Calculated properties

r2SCAN run on Ia-3 phase of In2O3 with tantalum incorporated at 1.56% of its indium sites (4.8×10²⁰ dopants per cm³), periodic array of neutral dopants, site beside 6 O, at the undoped r2SCAN lattice, site symmetry 2 (remark: not checked against measurements; another form is close in energy, and other methods may prefer it) finished: mean nearest-neighbor distance of Ta = 2.019 Å, shortest nearest-neighbor distance of Ta = 1.956 Å, longest nearest-neighbor distance of Ta = 2.132 Å, displacement of Ta from the lattice site = 0.02 Å, mean nearest-neighbor distance of the replaced atom in the undoped host = 2.189 Å, mean linear lattice strain if the cell were freed = 0.121 %